anatase TiO2 co-doped with 4 Sc and 4 Sb on Ti sites per 8 formula units (most stable configuration found, cell and ions fully relaxed, I-4m2 symmetry, ideal anatase axes (a ≤ b)) was studied in LDA (remark: not checked against measurements), where its lattice constant a equals 3.891 Å, its lattice constant b equals 3.891 Å, its lattice constant c equals 10.334 Å and its volume per formula unit equals 39.12 Å³. Within transition-state theory on optB88-vdW//r2SCAN+rVV10, tris(tert-butoxy)(hydroxy)silane adsorbed on amorphous Si3N4 with 4.3 NH2 and 4.3 NH per nm² (1.16 nm² cell) (remark: not checked against measurements; crowded by its periodic images; one patch of a glass that a learned potential made; the slab has a lower form) is found to have a Arrhenius activation energy of molecular desorption (250 °C) of 1.60 eV, a log10 of the rate constant of molecular desorption in s⁻¹ (150 °C) of 0.6, a log10 of the rate constant of molecular desorption in s⁻¹ (250 °C) of 4.2, a log10 of the rate constant of molecular desorption in s⁻¹ (350 °C) of 6.7 and a log10 of the rate constant of molecular desorption in s⁻¹ (450 °C) of 8.4. The reaction P-O + NH3 → P-NH2 + H-O of one molecule with one P-O bond in B- and P-doped silica glass with B:P:Si = 3:2:14 (simulated as Si28B6P4O75) (scissile bond 1.56 Å, one site picked for a low-lying TS, P reaction center bound to 4 O, departing O bound to 1 B and 1 P at 110° from the scissile bond) was studied in r2SCAN+rVV10 (remark: not checked against measurements; the glass is a bond-switching model; other bonds change too; includes a lasting rearrangement of the glass), where its energy of the molecule beside the bond before it reacts (relative to the free gas and the empty glass) equals -0.27 eV. heavily doped Si (Fd-3m) with Tl substituting for 1.56% of the host atoms (7.7×10²⁰ cm⁻³) (periodically repeated neutral dopants, lattice constants fixed at the undoped r2SCAN values, no SOC) was studied in TASK on r2SCAN geometries (remark: not checked against measurements), where its Fermi level below the valence band edge (undoped host with as many holes in jellium) equals 0.290 eV. Within r2SCAN on r2SCAN+rVV10 geometries, a C atom (bonded to 3 H and C; one of 2 alike) of intact adsorbed iPrOH on bare Si(100), with buckled dimers (p(2×2)) (coverage 0.85 per nm²) is found to have a Bader charge of C (ground state) of -0.03 e, a Bader charge of C (with the core hole, counting its charge) of -1.11 e, an adsorbate's gain of Bader electrons with the core hole (which overstates the charge transfer) of 0.15 and a range of the initial-state C 1s shifts over the like atoms (highest less lowest) of 0.11 eV. Within ωB97M-V/SMD//B3LYP-D4, the first transition state in the aqueous cleavage of the Hf-O bond of Hf(OH)3-OTi(OH)3 (a cluster model of doped or mixed HfO2) by HF2⁻ (3 further explicit waters, etchant at 1 mol/L, a path on which the metal first binds the new group; at this point: Hf-F forms) (remark: the vibrations don't confirm a saddle) is found to have a Hf-O Wiberg bond order (bond to the leaving group) of 0.77, an intrinsic atomic orbital charge on the central Hf of 1.79 e, an intrinsic atomic orbital charge on the leaving O of -0.80 e and a Hf-F Wiberg bond order (forming bond) of 0.07. The etch step (*O)2SiF2 + HF(g) → (*O)SiF3 + *OH (HF breaking the Si-O back bond, with a neighbouring group of the surface as the proton's relay) on α-quartz SiO2(0001) with a geminal silanol density of 9.7 × 10^14 OH/cm² (A = 1.44 nm² per surface cell) was studied in rev-vdW-DF2//r2SCAN+rVV10 (remark: not checked against measurements), where its adsorption energy before reaction (negative if bound) equals -0.51 eV, its reaction energy (from the separated reactants to the product) equals 0.11 eV and its reaction energy (from the separated reactants to the product, at the best site found) equals -0.29 eV. the gas-phase electron-impact dissociative ionization e + SiHF2Br → SiHFBr⁺ + F + 2e was studied in ωB97M-V//ωB97X-D3(BJ) (remark: not checked against measurements), where its thermochemical threshold energy at 0 K equals 14.59 eV. Within rev-vdW-DF2//r2SCAN+rVV10, the etch step Cl2(g) → Cl (on 1 O and 1 Ti) + Cl (on 1 Ti) (Cl2 breaking its Cl-Cl bond) on (001)-oriented tetragonal SrTiO3 with a clean TiO2-terminated surface (A = 1.21 nm² per surface cell) (remark: not checked against measurements; a lower path may exist) is found to have an activation barrier (from the adsorbed state) of 0.30 eV, a transition-state energy (relative to the separated reactants) of -0.31 eV and a reverse barrier of 0.64 eV. Within r2SCAN, an O atom (bonded to 2 In and 1 Zn; to 2 In and 2 Zn without the defect; 3.02 Å from the defect) at an O vacancy holding two H (charge 0; as two H on metals; the missing O was bonded to 2 Ga and 2 Zn; nearest metals Ga at 1.8 Å, Zn at 2.1 Å, Ga at 2.7 Å, Zn at 2.7 Å and Zn at 3.6 Å) in low-density amorphous InGaZnO4 (5.24 g/cm³) (remark: not checked against measurements; a learned potential made the glass; includes a lasting rearrangement of the glass; with the core hole its sign may differ) is found to have an initial-state O 1s binding-energy shift (relative to its element's mean in the defect-free film) of -0.34 eV and an initial-state O 1s binding-energy shift (relative to the same atom without the defect) of -0.19 eV. A C atom (bonded to 3 H and Si; one of 3 alike) of intact adsorbed SiMe3(OMe) on bare Ir(111) surface (surface concentration Γ = 0.98 nm⁻²) was studied in r2SCAN ΔSCF on r2SCAN+rVV10 geometries (remark: its lab check passed, but had no case like this), where its core-level C 1s binding energy (from the Fermi level, calibrated to one measured line) equals 283.51 eV. the CH2CHCCH adsorbate on Ru(10-11) was studied in rev-vdW-DF2, where its shortest bond from adsorbate C to surface Ru equals 2.05 Å, its longest C-H bond length within the adsorbate equals 1.14 Å and its longest C-C bond length within the adsorbate equals 1.46 Å. gaseous CuCl(OH) (name: chloro(hydroxo)copper) was studied in binary-encounter-Bethe (BEB) theory on Hartree-Fock orbitals with an ωB97M-V threshold (remark: not checked against measurements; Hartree-Fock's electronic state may differ from DFT's), where its total electron-impact ionization cross section at 100 eV equals 7.81 Å², its total electron-impact ionization cross section at 200 eV equals 6.61 Å², its total electron-impact ionization cross section at 500 eV equals 4.21 Å² and its total electron-impact ionization cross section at 1000 eV equals 2.67 Å². The reaction In (adatom) + Al (top layer) → In (top layer) + Al (adatom) (an adatom's exchange into the top layer) on clean AlN (11-20) (lateral cell area of 1.07 nm²) was studied in HSE06-D3(BJ)//r2SCAN+rVV10 (remark: not checked against measurements), where its activation barrier (from an intermediate) equals 3.44 eV and its reverse barrier (from an intermediate) equals 0.27 eV. Within PBEsol, polar Pca2₁ Hf0.5Zr0.5O2 with cation-site Ta and anion-site N fractions of 6.25% and 3.12% respectively (zero stress, single Hf15Zr15Ta2O62N2 SQS cell, homogeneous polarization switching with polar and spacer layers interchanged) (remark: not checked against measurements; another path to the same state is lower) is found to have a switching barrier of 94.9 meV per formula unit. N in place of O at the 180° domain wall on (010) in polar orthorhombic (Pca21) HfO2 (with the tetragonal pattern kept and the polar layers in register, at -1% biaxial strain across the polar axis, charge -1, defect at (0.25, 0.25, 0.25) of the non-polar parent's cell, 4-fold O site, one defect per 53 Å² of wall, wall moving with oxygen staying in its cation tetrahedron) was studied in r2SCAN on r2SCAN+rVV10 geometries (remark: not checked against measurements; uncorrected for its images' field, which can attract the wall), where its barrier for the wall to step through the defect (easier direction) equals 0.217 eV, its barrier for the wall to step through the defect (harder direction) equals 0.438 eV, its highest overall climb for the wall to pass the defect (easier direction) equals 0.448 eV and its highest overall climb for the wall to pass the defect (harder direction) equals 0.452 eV.